{"compound": "rhombohedral Ba2Mg12In5", "space_group": "R-3m", "method": "r2SCAN meta-GGA", "R at λ = 450 nm [%]": 74, "R at λ = 550 nm [%]": 74, "R at λ = 633 nm [%]": 74, "R at λ = 650 nm [%]": 74}
{"compound": "orthorhombic CaNi2Al", "space_group": "Pmmn", "method": "r2SCAN meta-GGA", "Im ε_inter at ħω = 0.5 eV": 58, "Im ε_inter at ħω = 0.75 eV": 29, "Im ε_inter at ħω = 1 eV": 28, "Im ε_inter at ħω = 1.25 eV": 25, "Im ε_inter at ħω = 1.5 eV": 21, "Im ε_inter at ħω = 2 eV": 14}
{"compound": "RbKAl2Sn2", "space_group": "P4mm", "method": "r2SCAN meta-GGA", "Im ε_inter at ħω = 0.5 eV": 2.8, "Im ε_inter at ħω = 0.75 eV": 4.2, "Im ε_inter at ħω = 1 eV": 4.0, "Im ε_inter at ħω = 1.25 eV": 3.6, "Im ε_inter at ħω = 1.5 eV": 2.5, "Im ε_inter at ħω = 2 eV": 19}
{"compound": "rhombohedral Na2Mn3Br6Cl2", "space_group": "R-3m", "method": "r2SCAN+U+rVV10", "V_zz(Cl) [×10²¹ V/m²]": -3.00, "asymmetry parameter of the electric field gradient at Cl": 0.00, "Cl quadrupolar coupling constant C_Q (absolute value) [MHz]": 5.93, "position of the highest-frequency peak in the chlorine NQR spectrum [MHz]": 2.96}
{"compound": "rhombohedral V7Al", "space_group": "R-3m", "method": "r2SCAN meta-GGA", "V 3d partial density of states at the Fermi level per eV per V atom": 1.16, "Al 3p partial density of states at the Fermi level per eV per Al atom": 0.29}
{"compound": "tetragonal MgAg5Al2", "space_group": "I4/mmm", "method": "r2SCAN meta-GGA", "plasma energy [eV]": 7.55, "√⟨v_F²⟩ [×10⁵ m/s]": 12.7, "resistivity–mean free path product (ρλ) [×10⁻¹⁶ Ω m²]": 11.3, "minimum plasma energy ħω_p [eV]": 7.38, "maximum plasma frequency [eV]": 7.86, "ρ × λ (best axis) [×10⁻¹⁶ Ω m²]": 10.5}
{"compound": "monoclinic C12H16Cl2N4Ni", "space_group": "P21/c", "method": "r2SCAN+rVV10", "enthalpy of formation [eV/atom]": -0.21}
{"compound": "orthorhombic BaMgH4", "space_group": "Cmcm", "method": "HSE06 hybrid DFT", "computed lowest direct bandgap [eV]": 3.60, "computed E_gap with SO coupling [eV]": 3.28}
{"compound": "orthorhombic Pd8Bi4Se", "space_group": "Pmm2", "method": "r2SCAN meta-GGA", "V/N [Å³ per atom]": 19.4}
{"compound": "tetragonal CoMnN2", "space_group": "I-42d", "method": "r2SCAN meta-GGA", "ħω_p (intraband, unscreened) [eV]": 1.85, "lowest bulk plasmon energy [eV]": 10.16, "total solar absorptance of an opaque surface [%]": 47, "luminous transmittance of a 10 nm thick film [%]": 25, "spectral width of the hyperbolic regime [eV]": 0.00, "mean interband ε″ (800–2500 nm)": 31}
{"compound": "Ta2WSeS5", "space_group": "Cm", "method": "r2SCAN+rVV10", "V/N [Å³ per atom]": 19.4}
{"compound": "monoclinic Y2Co2GeSiC", "space_group": "Cm", "method": "r2SCAN meta-GGA", "bulk resistivity times mean free path along the axis where the product is largest [×10⁻¹⁶ Ω m²]": 36.6}